DFT results

Crystal	Symmetry	System	Method	Result
TaHfSi2C4	P3m1, No. 156	-	PBEsol	electronic DOS in a window of about ±0.2 eV centered on the Fermi energy 0.377 states/eV per atom; polycrystalline shear modulus in the Voigt-Reuss-Hill approximation 61.02 GPa; Hill-averaged Young's modulus 165.6 GPa; C11 325.1 GPa; C12 111.9 GPa; C13 121.9 GPa
Bi3PdZr2	P-4m2, No. 115	-	PBEsol	electronic DOS in a window of about ±0.2 eV centered on the Fermi energy 0.615 states/eV per atom; polycrystalline shear modulus in the Voigt-Reuss-Hill approximation 29.59 GPa; Hill-averaged Young's modulus 80.59 GPa; C11 126.8 GPa; C12 101.2 GPa; C13 66.64 GPa
Ge2W	I4/mmm, No. 139	-	HISS	electronic DOS in a window of about ±0.2 eV centered on the Fermi energy 0.083 states/eV per atom
Mo5Sc	Cmmm, No. 65	-	vdW-DF	electronic DOS in a window of about ±0.2 eV centered on the Fermi energy 0.625 states/eV per atom
CuCa2Sr	P4mm, No. 99	-	r²SCAN+SOC	electronic DOS in a window of about ±0.2 eV centered on the Fermi energy 0.902 states/eV per atom; ⟨vF⟩ 3.581 10⁵ m/s
C15 Cr2Nb	-	uniaxial strain ∥ [001]: +0.8%	HSE06	electronic DOS in a window of about ±0.2 eV centered on the Fermi energy 0.574 states/eV per atom; energy relative to the unstrained structure 0.227 meV per atom; tension-positive uniaxial stress 0.653 GPa
SnAg2BeTe4	I-42m, No. 121	strained +0.75% in shear between [100] and [001]	r2SCAN	electronic DOS in a window of about ±0.2 eV centered on the Fermi energy 0.094 states/eV per atom; energy relative to the unstrained structure 0.117 meV per atom; σ_shear 0.167 GPa
TiPtNi2	P4/mmm	-	HSE06	electronic DOS in a window of about ±0.2 eV centered on the Fermi energy 0.191 states/eV per atom; ⟨vF⟩ 3.744 10⁵ m/s; polycrystalline shear modulus in the Voigt-Reuss-Hill approximation 113.8 GPa; Hill-averaged Young's modulus 292.9 GPa; C11 343.0 GPa; C12 181.9 GPa
MgCoRuTa	F-43m, No. 216	-	LDA	electronic DOS in a window of about ±0.2 eV centered on the Fermi energy 0.193 states/eV per atom; ⟨vF⟩ 3.864 10⁵ m/s
AlYLaMg	F-43m, No. 216	-	r²SCAN-L	electronic DOS in a window of about ±0.2 eV centered on the Fermi energy 0.634 states/eV per atom; ⟨vF⟩ 3.011 10⁵ m/s
TiMo2TaSi4	Pmm2	+3% uniaxial strain along [010]	MS1	electronic DOS in a window of about ±0.2 eV centered on the Fermi energy 0.425 states/eV per atom; energy relative to the unstrained structure 10.59 meV per atom; tension-positive uniaxial stress 7.993 GPa
Ca2N2S	C2/c	+1.6% uniaxial strain along [010]	PBEsol	electronic DOS in a window of about ±0.2 eV centered on the Fermi energy 0.518 states/eV per atom; energy relative to the unstrained structure 0.937 meV per atom; tension-positive uniaxial stress 1.051 GPa